Simulation summary

## bare monoclinic HfO2(-111), C atom (bonded to 3 H and C) of intact adsorbed Pt(MeCp)Me3, coverage 0.76 per nm²
r2SCAN on r2SCAN+rVV10 geometries results
net Bader charge of the carbon atom in the ground state: 0.04 e
Bader charge of C with the core hole (hole charge included): -1.14 e
increase in the adsorbate's Bader electron population with the core hole (an overestimate of the charge transfer): 0.08